reactant complex of the gas-phase abstraction Al(CH3CH(CH3)O)(CH3)2 + OH → Al(CH3C(CH3)O)(CH3)2 + H2O, doublet / r²SCAN-D4//ωB97X-D3(BJ) (remark: not checked against measurements) / relative enthalpy ΔH at 298 K (isolated reactants taken as zero): -231.4 kJ/mol
reactant complex of the gas-phase protolysis MoO2Cl2 + (CH3)3CNH2 → MoO2((CH3)3CNH)Cl + HCl, singlet / ωB97M-V//ωB97X-D3(BJ) (remark: not checked against measurements) / relative enthalpy ΔH at 298 K (isolated reactants taken as zero): -83.6 kJ/mol
the reactant complex of the gas-phase protolysis TiCl4 + (CH3)3CNH2 → Ti((CH3)3CNH)Cl3 + HCl, singlet / PBE0-D3(BJ)//ωB97X-D3(BJ) (remark: not checked against measurements) / relative enthalpy ΔH at 298 K (isolated reactants taken as zero): -68.0 kJ/mol
intermediate of the gas-phase reaction Al(CH3CH(CH3)O)(CH3)2 + cyclo[OSiH2OSiH2OSiH2] → Al(OSiH2OSiH2OSiH2OCH(CH3)2)(CH3)2, singlet, with both the old and the new bonds; second reactant: a molecular model of a siloxane ring of three Si; surface modeled: silica / PW6B95-D3(BJ)//ωB97X-D3(BJ) (remark: not checked against measurements) / relative enthalpy ΔH at 298 K (isolated reactants taken as zero): -98.2 kJ/mol
entrance-channel complex of the gas-phase AlH(CH3)2 + HCOOH → Al(HCOO)(CH3)2 + H2 protolysis, singlet / ωB97M-V//ωB97X-D3(BJ) (remark: not checked against measurements) / relative enthalpy ΔH at 298 K (isolated reactants taken as zero): -103.3 kJ/mol
post-reaction complex in the gas-phase reaction of CH3CH2SH with Si(OCH3)(OSiH3)3 to give CH3OH and Si(OSiH3)3(SCH2CH3), singlet; second reactant: a molecular model of a methoxy group; surface modeled: silica / ωB97M-V//ωB97X-D3(BJ) (remark: not checked against measurements) / relative enthalpy ΔH at 298 K (isolated reactants taken as zero): 27.3 kJ/mol
prereaction complex for the ligand exchange GaF3(g) + Si2H6(g) → GaHF2(g) + SiH3SiH2F(g), singlet / PBE0-D3(BJ)//ωB97X-D3(BJ) (remark: not checked against measurements) / relative enthalpy ΔH at 298 K (isolated reactants taken as zero): -38.8 kJ/mol
reactant complex of the gas-phase ligand exchange MoH2Cp2 + Al(CH3)2Cl → MoHCp2Cl + AlH(CH3)2, singlet / ωB97M-V//ωB97X-D3(BJ) (remark: not checked against measurements) / relative enthalpy ΔH at 298 K (isolated reactants taken as zero): -89.2 kJ/mol
prereaction complex for the ligand exchange TaF5(g) + Al(C2H5)3(g) → Ta(C2H5)F4(g) + Al(C2H5)2F(g), singlet / r²SCAN-D4//ωB97X-D3(BJ) (remark: not checked against measurements) / relative enthalpy ΔH at 298 K (isolated reactants taken as zero): -50.0 kJ/mol
gas-phase ligand-exchange intermediate (reactants TaF5 + TiCl4, products TaClF4 + TiCl3F), singlet, with both the old and the new bonds / PBE0-D3(BJ)//ωB97X-D3(BJ) (remark: not checked against measurements) / relative enthalpy ΔH at 298 K (isolated reactants taken as zero): -39.9 kJ/mol
product complex of the gas-phase abstraction Rh(acac)3 + OH → Rh(CH3C(O)CHC(CH2)O)(acac)2 + H2O, doublet; acac: acetylacetonate / ωB97M-V//ωB97X-D3(BJ) (remark: not checked against measurements) / relative enthalpy ΔH at 298 K (isolated reactants taken as zero): -123.5 kJ/mol
reactant complex of the gas-phase oxidative addition Ru(dmbd)(CO)2 + Si2H6 → Ru(SiH3)2(dmbd)(CO)2, singlet; dmbd: 2,3-dimethylbutadiene / ωB97M-V//ωB97X-D3(BJ) (remark: not checked against measurements) / relative enthalpy ΔH at 298 K (isolated reactants taken as zero): -114.5 kJ/mol
pre-reaction complex of the gas-phase silylation ScCl3 + Si2H6 → Sc(SiH3)Cl2 + SiH3Cl, singlet / PW6B95-D3(BJ)//ωB97X-D3(BJ) (remark: not checked against measurements) / relative enthalpy ΔH at 298 K (isolated reactants taken as zero): -51.0 kJ/mol
reactant complex of the gas-phase reaction Mo(cyclo[CH2CHCHCHCHCHCH])(CO)2 + HOSiH2OSiH2OH → MoH(cyclo[CH2CHCHCHCHCHCH])(OSiH2OSiH2OH)(CO)2, singlet; second reactant: a molecular model of a pair of neighbouring silanols; surface modeled: silica / PBE0-D3(BJ)//ωB97X-D3(BJ) (remark: not checked against measurements) / relative enthalpy ΔH at 298 K (isolated reactants taken as zero): -121.4 kJ/mol
gas-phase ligand-exchange intermediate (reactants Rh(CH2CHCH2)3 + BH3, products RhH(CH2CHCH2)2 + BH2CH2CHCH2), singlet, with both the old and the new bonds / ωB97M-V//ωB97X-D3(BJ) (remark: not checked against measurements) / relative enthalpy ΔH at 298 K (isolated reactants taken as zero): -105.2 kJ/mol
product complex of the gas-phase ligand exchange NiCp2 + AlCl3 → NiCpCl + AlCpCl2, triplet / r²SCAN-D4//ωB97X-D3(BJ) (remark: not checked against measurements) / relative enthalpy ΔH at 298 K (isolated reactants taken as zero): -52.7 kJ/mol
product complex (PC) for the abstraction RuF5(g) + SiCl3(g) → RuF4(g) + SiCl3F(g), quintet / PBE0-D3(BJ)//ωB97X-D3(BJ) (remark: not checked against measurements) / relative enthalpy ΔH at 298 K (isolated reactants taken as zero): -404.6 kJ/mol
product complex (PC) for the abstraction NbBr5(g) + CH3(g) → NbBr4(g) + CH3Br(g), doublet / r²SCAN-D4//ωB97X-D3(BJ) (remark: not checked against measurements) / relative enthalpy ΔH at 298 K (isolated reactants taken as zero): -73.9 kJ/mol
intermediate in the addition RuO4(g) + BH3(g) → RuH(O)3(BH2O)(g), singlet, with both the old and the new bonds / r²SCAN-D4//ωB97X-D3(BJ) (ωB97X-V for some structures) (remark: not checked against measurements) / relative enthalpy ΔH at 298 K (isolated reactants taken as zero): -53.1 kJ/mol
the reactant complex of the gas-phase abstraction Ti(N(CH3)2)4 + H → Ti(CH3NCH2)(N(CH3)2)3 + H2, doublet / r²SCAN-D4//ωB97X-D3(BJ) (remark: not checked against measurements) / relative enthalpy ΔH at 298 K (isolated reactants taken as zero): -39.4 kJ/mol
product complex of the gas-phase reaction CoCp2 + SiH(NH2)3 → CoHCp + Si(NH2)3(cyclo[CHCHCHCHCH]), doublet; second reactant: a molecular model of a hydride on nitride; surface modeled: silicon nitride / ωB97M-V//ωB97X-D3(BJ) (remark: not checked against measurements) / relative enthalpy ΔH at 298 K (isolated reactants taken as zero): 48.1 kJ/mol
reactant complex of the gas-phase protolysis Ru(EtCp)(dmpd) + HCl → Ru(dmpd)Cl + EtCpH, singlet; EtCpH: 1-ethylcyclopentadiene, dmpd: 2,4-dimethylpentadienyl / PW6B95-D3(BJ)//ωB97X-D3(BJ) (remark: not checked against measurements) / relative enthalpy ΔH at 298 K (isolated reactants taken as zero): -32.8 kJ/mol
gas-phase ligand-exchange intermediate (reactants MoO2Br2 + AlH(CH3)2, products MoH(O)2Br + Al(CH3)2Br), singlet, with both the old and the new bonds / PBE0-D3(BJ)//ωB97X-D3(BJ) (remark: not checked against measurements) / relative enthalpy ΔH at 298 K (isolated reactants taken as zero): -103.8 kJ/mol
reactant complex of the gas-phase reaction Ru(tmm)(CO)2 + Si(NH2)(OSiH3)3 → RuH(NHSi(OSiH3)3)(tmm)(CO)2, singlet; second reactant: a molecular model of an amino group on oxide; surface modeled: silicon oxynitride; tmm: trimethylenemethane / PBE0-D3(BJ)//ωB97X-D3(BJ) (remark: not checked against measurements) / relative enthalpy ΔH at 298 K (isolated reactants taken as zero): -117.6 kJ/mol